[HISS] Al5Co4Ta (P4/mmm), +1% biaxial strain in the (001) plane: volume = 12.1 Å³ per atom
[MGGAC] Fe2LaPb (P63/mmc): density of states within about 0.2 eV of the Fermi level = 0.622 states/eV per atom, spin polarisation near the Fermi level = -39.71 %, largest spin moment on one atom = 2.569 μB
[r²SCAN+D3(BJ)] Si2H4O2SSe (Pc), at 3 GPa: hole mass (harmonic mean over directions) = 2.399 m_e
[MACE-MPA-0 (machine-learned potential)] Fe2Ni9As (P4/mmm): shear modulus (Hill average) = 83.29 GPa, Young's modulus (Hill average) = 219.6 GPa, elastic constant C11 = 280.7 GPa, elastic constant C12 = 160.4 GPa, elastic constant C13 = 160.8 GPa, elastic constant C33 = 286.1 GPa
[HSE06] Hg3Zn5S5Se3 (P3m1): calculated smallest direct gap = 0.714 eV
[PBEsol] La12CoAuIn4 (P-62m): energy of formation = -0.37 eV per atom
[PBEsol+DMFT] AgMo3O8 (C2/m): calculated band gap = 0.00 eV
[PBEsol] S2Se3TeZn6 (Pm): mean electron mass = 0.11 electron masses
[r²SCAN+rVV10] SiSb2Te4 (R-3m), R-3m order with 40% unlike pairs: lattice constant a = 4.225 Å, lattice constant c = 41.29 Å, density = 6.103 g/cm³, mean distance to the nearest neighbour = 2.959 Å
[HSE06] Ag3Sr (R-3m): volume = 25.9 Å³ per atom
[HISS] Cd3Ru2Y (P6/mmm), at 20 GPa: volume = 17.4 Å³ per atom
[PET-OMat-S (machine-learned potential)] MgPt2 (Pnma) (remark: without LO-TO splitting): top optical phonon = 294 cm⁻¹